Simulation summary

With HSE06, we obtain for VZrSr2O6 (P4/mmm) (+4.5% biaxial strain in the (001) plane, other dimensions held) (remark: doubtful: the run may have ended in a false, metastable or unconverged electronic or spin state) a calculated bandgap energy of 0.00 eV.

With HSE06@PBE, we obtain for a sheet of Sb3GaSe4Te2 (-0.5% biaxial strain in its plane) (remark: doubtful: the k-points may have missed a band edge, or a crossing of bands) a calculated bandgap energy of 0.88 eV.

With HSE06@PBE, we obtain for Al2GaY3N6 (P3m1) a calculated bandgap energy of 2.51 eV.

With PBE, we obtain for CaCdZn10 (P6/mmm) a calculated bandgap energy of 0.00 eV.

Calculations on BaBPF10 (P-62m) (+1.5% biaxial strain in the (0001) plane) with PBEsol yield a calculated bandgap energy of 7.26 eV.

Calculations on Al3P2As (P3m1) (+2.25% shear strain between [11-20] and [1-100]) with TASK yield a calculated bandgap energy of 2.08 eV.

With GLLB-SC, we obtain for Pb2TiHfO6 (P4/mmm) (at 2 GPa) a calculated bandgap energy of 3.22 eV.

With PBE, we obtain for Co7Mo3W3 (R3m) (+1% uniaxial strain along [0001]) a calculated bandgap energy of 0.00 eV.

With HSE06, we obtain for HfVSe4 (Cmmm) a calculated bandgap energy of 0.00 eV.

Calculations on ordered Ge0.5Si2.5N4 (Pm) (+1.5% biaxial strain in the (001) plane) with GFN1-xTB (tight binding) yield a calculated bandgap energy of 3.75 eV.

Calculations on GeSiC2 (P3m1) with HSE06 yield a calculated bandgap energy of 2.71 eV.

Calculations on HfGe2SiO8 (C2/m) with HSE06@PBE yield a calculated bandgap energy of 4.24 eV.